Simulation summary

With TASK, we obtain for rock-salt LiCl (space group Fm-3m) a conduction-band effective mass of 0.46 mₑ.